- corundum (Al2O3), W_Al, charge +3, no free-carrier scattering, 1e20 defects/cm³, averaged over directions: HSE06 (partly with r²SCAN force constants) + T-matrix and Boltzmann transport (remark: the same calculation in r2SCAN missed its lab check on dopants that give free carriers; the defect's scattering is probably a little low) reduction of the lattice thermal conductivity at 300 K 40 %, added thermal resistivity at 300 K 17 m K/kW
- zinc-blende InAs [F-43m], Te on As's site, charge +1, no free-carrier scattering, 1e20 defects/cm³: PBEsol (partly with r²SCAN force constants) + T-matrix and Boltzmann transport (remark: the same calculation in r2SCAN missed its lab check on dopants that give free carriers; the defect's scattering is probably a little low; the host's gap nearly or wholly closes in this functional) reduction of the lattice thermal conductivity at 300 K 26 %, added thermal resistivity at 300 K 17 m K/kW
- zinc-blende InP, F_i, charge -1, no free-carrier scattering, 1e20 defects/cm³: PBEsol (partly with r²SCAN force constants) + T-matrix and Boltzmann transport (remark: the same calculation in r2SCAN missed its lab check on dopants that give free carriers; the defect's scattering is probably a little low) reduction of the lattice thermal conductivity at 300 K 42 %, added thermal resistivity at 300 K 14 m K/kW
- MgO [Fm-3m], Co_Mg, charge +1, no free-carrier scattering, 1e20 defects/cm³: PBEsol (partly with r²SCAN force constants) + T-matrix and Boltzmann transport (remark: the same calculation in r2SCAN missed its lab check on dopants that give free carriers; the defect's scattering is probably a little low) reduction of the lattice thermal conductivity at 300 K 14 %, added thermal resistivity at 300 K 3.1 m K/kW
- wurtzite AlN [P63mc], W on Al's site, charge +1, 2 unpaired electrons, no free-carrier scattering, 1e20 defects/cm³, averaged over directions: r²SCAN + T-matrix and Boltzmann transport (remark: this method missed its lab check on dopants that give free carriers; the defect's scattering is probably a little low; leaves out scattering by the defect's spin or reorientation) reduction of the lattice thermal conductivity at 300 K 69 %, added thermal resistivity at 300 K 6.4 m K/kW
- ZnInGaO4 [R3m], Hf_Ga, ordered model, charge +1, no free-carrier scattering, 1e20 defects/cm³, averaged over directions: r²SCAN + T-matrix and Boltzmann transport (remark: this method missed its lab check on dopants that give free carriers; the defect's scattering is probably a little low; the real, disordered material conducts heat much less well; probably a little high, from the phonon mesh) reduction of the lattice thermal conductivity at 300 K 15 %, added thermal resistivity at 300 K 7.2 m K/kW
- alpha-GaN, O_i, charge -2, no free-carrier scattering, 1e20 defects/cm³, averaged over directions: PBEsol (partly with r²SCAN force constants) + T-matrix and Boltzmann transport (remark: the same calculation in r2SCAN missed its lab check on dopants that give free carriers; the defect's scattering is probably a little low) reduction of the lattice thermal conductivity at 300 K 59 %, added thermal resistivity at 300 K 6.3 m K/kW
- rutile SnO2 [P42/mnm], Zn on Sn's site, charge -2, no free-carrier scattering, 1e20 defects/cm³, averaged over directions: r²SCAN + T-matrix and Boltzmann transport (remark: this method missed its lab check on dopants that give free carriers; the defect's scattering is probably a little low; the change in the bonds probably reaches beyond the atoms calculated) reduction of the lattice thermal conductivity at 300 K 17 %, added thermal resistivity at 300 K 4.3 m K/kW
- cubic In2O3, La_In, C2-symmetric In site, neutral, 1e20 defects/cm³: PBEsol (partly with r²SCAN force constants) + T-matrix and Boltzmann transport (remark: the same calculation in r2SCAN missed its lab check) reduction of the lattice thermal conductivity at 300 K 11 %, added thermal resistivity at 300 K 9.9 m K/kW
- beta-Ga2O3, Fe_Ga, octahedral Ga site, neutral, 5 unpaired electrons, 1e20 defects/cm³, averaged over directions: r²SCAN + T-matrix and Boltzmann transport (remark: this method missed its lab check; leaves out scattering by the defect's spin or reorientation; the change in the bonds probably reaches beyond the atoms calculated; probably a little high, from the phonon mesh) reduction of the lattice thermal conductivity at 300 K 0.61 %, added thermal resistivity at 300 K 0.33 m K/kW
- zinc-blende SiC, Ca_Si, charge +1, 3 unpaired electrons, no free-carrier scattering, 1e20 defects/cm³: HSE06 (partly with r²SCAN force constants) + T-matrix and Boltzmann transport (remark: the same calculation in r2SCAN missed its lab check on dopants that give free carriers; the defect's scattering is probably a little low; leaves out scattering by the defect's spin or reorientation; may not be converged in the phonon mesh; from a small supercell, whose images affect the defect strongly) reduction of the lattice thermal conductivity at 300 K 70 %, added thermal resistivity at 300 K 4.3 m K/kW
- zinc-blende Ge0.5Si0.5 [F-43m], La_Ge, ordered model, charge -1, La relaxed off the site, like an interstitial beside a vacancy, no free-carrier scattering, 1e20 defects/cm³: HSE06 (partly with r²SCAN force constants) + T-matrix and Boltzmann transport (remark: the same calculation in r2SCAN missed its lab check on dopants that give free carriers; from a small supercell, whose images affect the defect strongly; the real, disordered material conducts heat much less well; rough, as an atom is too loosely held to be harmonic) reduction of the lattice thermal conductivity at 300 K 83 %, added thermal resistivity at 300 K 37 m K/kW
- zinc-blende AlAs [F-43m], Mo_Al, charge +1, 2 unpaired electrons, no free-carrier scattering, 1e20 defects/cm³: r²SCAN + T-matrix and Boltzmann transport (remark: this method missed its lab check on dopants that give free carriers; the defect's scattering is probably a little low; leaves out scattering by the defect's spin or reorientation) reduction of the lattice thermal conductivity at 300 K 59 %, added thermal resistivity at 300 K 15 m K/kW
- diamond cubic Si [Fd-3m], interstitial Al, charge +1, no free-carrier scattering, 1e20 defects/cm³: HSE06 (partly with r²SCAN force constants) + T-matrix and Boltzmann transport (remark: the same calculation in r2SCAN missed its lab check on dopants that give free carriers; from a small supercell, whose images affect the defect strongly) reduction of the lattice thermal conductivity at 300 K 36 %, added thermal resistivity at 300 K 3.2 m K/kW
- zinc-blende GaAs [F-43m], Co_Ga, charge -1, 3 unpaired electrons, no free-carrier scattering, 1e20 defects/cm³: PBEsol (partly with r²SCAN force constants) + T-matrix and Boltzmann transport (remark: the same calculation in r2SCAN missed its lab check on dopants that give free carriers; the defect's scattering is probably a little low; leaves out scattering by the defect's spin or reorientation; the change in the bonds probably reaches beyond the atoms calculated) reduction of the lattice thermal conductivity at 300 K 11 %, added thermal resistivity at 300 K 3.5 m K/kW
- cubic BAs, Si_As, charge -1, no free-carrier scattering, 1e20 defects/cm³: r²SCAN + T-matrix and Boltzmann transport (remark: this method missed its lab check on dopants that give free carriers) reduction of the lattice thermal conductivity at 300 K 82 %, added thermal resistivity at 300 K 3.2 m K/kW